{"formula": "AlVSe2S2", "sg": "Pm", "case": "two-dimensional crystal, 1 layer", "xc": "PBE+D3(BJ)", "average nearest-neighbour interatomic distance [Å]": 2.380, "thickness d from the bottommost to the topmost atom [Å]": 2.922, "cell parameter a [Å]": 3.293, "b lattice parameter [Å]": 6.009}
{"formula": "(001) RuRh surface", "sg": "C2/m", "case": "8.2 Å film", "xc": "r2SCAN", "average nearest-neighbour interatomic distance [Å]": 2.587, "slab thickness d between the centres of the outermost atoms [Å]": 6.425, "shortest nearest-neighbor distance [Å]": 2.585}
{"formula": "(11-20) NiCoSi4 surface", "sg": "R-3m", "case": "3.8 Å film", "xc": "PBE", "average nearest-neighbour interatomic distance [Å]": 2.299, "slab thickness d between the centres of the outermost atoms [Å]": 2.102, "shortest nearest-neighbor distance [Å]": 2.285}
{"formula": "(110) BYNO surface", "sg": "Fm-3m", "case": "5.9 Å film", "xc": "r2SCAN", "average nearest-neighbour interatomic distance [Å]": 2.112, "slab thickness d between the centres of the outermost atoms [Å]": 5.136, "shortest nearest-neighbor distance [Å]": 1.828}
{"formula": "(010) PdSeS surface", "sg": "P212121", "case": "8.7 Å film", "xc": "PBEsol", "average nearest-neighbour interatomic distance [Å]": 2.266, "slab thickness d between the centres of the outermost atoms [Å]": 7.502, "shortest nearest-neighbor distance [Å]": 2.209}
{"formula": "KAgBr2", "sg": "P-3m1", "case": "(10-10) surface, 11.0 Å film", "xc": "r2SCAN", "average nearest-neighbour interatomic distance [Å]": 2.940, "slab thickness d between the centres of the outermost atoms [Å]": 9.643, "shortest nearest-neighbor distance [Å]": 2.807}
{"formula": "(0001) Ag3Cd surface", "sg": "P63/mmc", "case": "7.1 Å film", "xc": "PBEsol", "average nearest-neighbour interatomic distance [Å]": 2.896, "slab thickness d between the centres of the outermost atoms [Å]": 5.054, "shortest nearest-neighbor distance [Å]": 2.892}
{"formula": "(100) CoWP surface", "sg": "Pnma", "case": "5.8 Å film", "xc": "PBE", "average nearest-neighbour interatomic distance [Å]": 2.302, "slab thickness d between the centres of the outermost atoms [Å]": 5.563, "shortest nearest-neighbor distance [Å]": 2.186}
{"formula": "(001) Mg2MnB6 surface", "sg": "C2/m", "case": "18.6 Å film", "xc": "PBE", "average nearest-neighbour interatomic distance [Å]": 1.927, "slab thickness d between the centres of the outermost atoms [Å]": 16.68, "shortest nearest-neighbor distance [Å]": 1.623}
{"formula": "(10-10) Cs3RbBr2I2 surface", "sg": "R-3m", "case": "7.4 Å film", "xc": "PBEsol", "average nearest-neighbour interatomic distance [Å]": 3.472, "slab thickness d between the centres of the outermost atoms [Å]": 8.679, "shortest nearest-neighbor distance [Å]": 3.269}
{"formula": "(010) TaW surface", "sg": "P2/m", "case": "6.8 Å film", "xc": "r2SCAN", "average nearest-neighbour interatomic distance [Å]": 2.722, "slab thickness d between the centres of the outermost atoms [Å]": 4.591, "shortest nearest-neighbor distance [Å]": 2.690}
{"formula": "(100) gamma-TaNO surface", "case": "6.2 Å film", "xc": "PBEsol", "average nearest-neighbour interatomic distance [Å]": 1.954, "slab thickness d between the centres of the outermost atoms [Å]": 4.482, "shortest nearest-neighbor distance [Å]": 1.893}
{"formula": "(100) lithium orthothiophosphate surface", "sg": "I-42m", "case": "14.0 Å film", "xc": "PBE", "average nearest-neighbour interatomic distance [Å]": 2.185, "slab thickness d between the centres of the outermost atoms [Å]": 13.65, "shortest nearest-neighbor distance [Å]": 2.026}
{"formula": "(100) W2Co2CSe surface", "sg": "Pmn21", "case": "5.7 Å film", "xc": "PBEsol", "average nearest-neighbour interatomic distance [Å]": 2.037, "slab thickness d between the centres of the outermost atoms [Å]": 4.768, "shortest nearest-neighbor distance [Å]": 1.798}
{"formula": "Ge2AsP", "case": "sheet", "xc": "PBE", "average nearest-neighbour interatomic distance [Å]": 2.401, "thickness d from the bottommost to the topmost atom [Å]": 5.039, "cell parameter a [Å]": 3.738, "b lattice parameter [Å]": 21.82, "P–neighbour distance averaged over the 3 closest atoms [Å]": 2.385, "As–neighbour distance averaged over the 3 closest atoms [Å]": 2.480}
{"formula": "(0001) hcp magnesium metal surface", "sg": "P63/mmc", "case": "7.7 Å film", "xc": "PBEsol", "average nearest-neighbour interatomic distance [Å]": 3.179, "slab thickness d between the centres of the outermost atoms [Å]": 5.305, "shortest nearest-neighbor distance [Å]": 3.179}